DFT results

Crystal, System, Theory, Remark, Result
(CH3)2NNH2 on O-precovered Mo(110) (10.7 O/nm²), lateral cell area: 1.12 nm², rev-vdW-DF2, "this method missed its lab check on clean surfaces; the layer rearranges into a higher form than its reference, and a lower one may exist; the layer has a lower arrangement that the search missed", adsorption energy (negative values indicate binding) -1.96 eV; change in adsorption energy relative to the clean surface (positive = weaker binding) -0.18 eV
SiMe3(OH) adsorbed on bare monoclinic ZrO2(-111), molecularly adsorbed at 0.75 per nm², r2SCAN+rVV10, "not checked against measurements; at best metastable, as a reacted form is lower in r2SCAN+rVV10", E_ads (negative for stable adsorption) -1.73 eV
N2O on O-precovered Ir(111) (9.7 O/nm²), lateral cell area: 1.03 nm², RPBE//rev-vdW-DF2, the same calculation in rev-vdW-DF2 missed its lab check on clean surfaces; the search may have missed a lower arrangement of the layer, adsorption energy (negative values indicate binding) 0.12 eV
H2O2 on the bare GaN(10-10) surface, molecularly adsorbed at 1.01 per nm², RPBE-D3//r2SCAN+rVV10, "not checked against measurements; at best metastable, as a reacted form is lower in r2SCAN+rVV10", E_ads (negative for stable adsorption) -1.13 eV
Ru(CH3)Cp(CO)2 adsorbed on Ru(0001) precovered with 1.9 (Cp) per nm², lateral cell area: 1.59 nm², RPBE//rev-vdW-DF2, the same calculation in rev-vdW-DF2 missed its lab check on clean surfaces, adsorption energy (negative values indicate binding) 0.12 eV
"NF3 adsorbed on Si(110), with one H on each top Si atom", "coverage 0.80 per nm², intact", ωB97M-V//r2SCAN+rVV10, "not checked against measurements; at best metastable, as a reacted form is lower in r2SCAN+rVV10", E_ads (negative for stable adsorption) -0.16 eV
Si2Cl6 adsorbed on Si-terminated tetragonal MoSi2(112) precovered with 3.2 N(CH3)2 per nm², 1.24 nm² cell, optB88-vdW//rev-vdW-DF2, the same calculation in rev-vdW-DF2 missed its lab check on clean surfaces, adsorption energy (negative values indicate binding) -0.81 eV; change in adsorption energy relative to the clean surface (positive = weaker binding) -0.08 eV
NO adsorbed on Al/Cu-terminated θ-CuAl2(101), -, RPBE//rev-vdW-DF2, the same calculation in rev-vdW-DF2 missed its lab check, "adsorption energy (negative values indicate binding) -2.15 eV; ΔEf (vs. NH3(g), H2O(g), H2(g)) 1.94 eV"
Rh(CH2CHCH2)(CO)2 on O-precovered Rh(111) (7.9 O/nm²), lateral cell area: 1.01 nm², RPBE//rev-vdW-DF2, "the same calculation in rev-vdW-DF2 missed its lab check on clean surfaces; the layer rearranges into a higher form than its reference, and a lower one may exist; the search may have missed a lower arrangement of the layer", adsorption energy (negative values indicate binding) -0.06 eV; change in adsorption energy relative to the clean surface (positive = weaker binding) 1.56 eV